Simulation summary

| Crystal | Symmetry | System | Theory | Remark | Result |
|---|---|---|---|---|---|
| rhombohedral Hf3NbC4 (11-20) surface | R-3m, #166 | slab thickness = 8.1 Å | r²SCAN | - | density of states N(E) averaged over approximately E_F ± 0.2 eV 0.275 states/eV per atom |
| CsKH2F4 | I422 | - | DFT-LDA | doubtful: the cell and its end members may not have kept one structure | ΔE_mix vs. I4/mcm KHF2 and I4/mcm CsHF2 32.17 meV atom⁻¹ |
| ScInN2 | R-3m | (11-20) surface, 8.1 Å film | GGA-PBEsol | - | mean nearest-neighbour distance 2.167 Å; slab thickness between the outermost nuclei 6.437 Å; smallest interatomic separation 2.067 Å |
| rhombohedral SbFeO3 | R3c, #161 | zinc at the antimony position, substitution level 1/6 | HSE | doubtful: the moment doesn't fit the electron count, so bands are partly filled on this k-mesh | calculated largest energy gap near the Fermi level 1.089 eV; calculated energy gap between occupied and unoccupied states 0.000 eV; total spin moment per cell 0.500 Bohr magnetons; maximum site-projected spin moment 4.125 Bohr magnetons |
| orthorhombic TaWS4 | Pmma, #51 | two-dimensional structure, 1 monolayer | optB88-vdW | doubtful: it includes the strain energy of another functional's geometry | ΔH_f -1.05 eV atom⁻¹ |
| orthorhombic SnSiO4 | Pmmm, #47 | - | GGA-PBEsol | - | highest Gamma-point phonon wavenumber of the calculated cell 900.2 cm-1 |
| alpha-Pt2Si (100) surface | - | slab thickness = 3.9 Å | GGA-PBEsol | doubtful | density of states N(E) averaged over approximately E_F ± 0.2 eV 0.424 states/eV per atom |
| rhombohedral MgGePAs (11-20) surface | R3m, #160 | slab thickness = 6.0 Å | PBE+D3 | - | density of states N(E) averaged over approximately E_F ± 0.2 eV 0.503 states/eV per atom |
| thortveitite-type Sc2Si2O7 (110) surface | - | slab thickness = 15.2 Å | GGA-PBEsol | - | mean nearest-neighbour distance 1.718 Å; slab thickness between the outermost nuclei 14.36 Å; smallest interatomic separation 1.625 Å |
| rhombohedral AgAuSSe (11-20) surface | R3m, #160 | slab thickness = 8.0 Å | PW91 | doubtful: it includes the strain energy of another functional's geometry | E_surf 0.09 J/m² |
| monoclinic Al2PAs | Cm, #8 | neutral phosphorus-site vacancy (site 3 of 3), 36-site supercell, all Δμ = 0 relative to the elemental phases | r²SCAN | doubtful | E_f 4.66 eV |
| rhombohedral Ti2Ta3Nb2C7 | R3m, #160 | - | MACE-MPA-0 (machine-learned potential) | - | G_VRH 202.8 GPa; Hill Young's modulus E_H 504.0 GPa; C11 583.0 GPa; C12 181.4 GPa; C13 211.7 GPa; C33 559.5 GPa |
| rhombohedral MnS | R-3m, #166 | phosphorus at the sulfur position, substitution level 1/14 | GGA-PBEsol | - | substitutional energy 1.30 eV |
| cubic Al3GaP4 | P-43m, #215 | - | HSEsol | - | calculated E_g 2.25 eV |
| cubic Si4GeC3 | P-43m, #215 | hydrogen at the carbon position, 8.33% H doping | r²SCAN | - | density of states N(E) averaged over approximately E_F ± 0.4 eV 0.062 states/eV per atom |
| monoclinic TaSnSe4 | P2/m, #10 | - | PBE+D3(BJ) | - | cell length a 5.915 Å; b lattice parameter 3.628 Å; c 6.770 Å; ρ 7.037 g cm⁻³; mean nearest-neighbour distance 2.620 Å; interaxial angle β in the conventional cell 91.31 deg |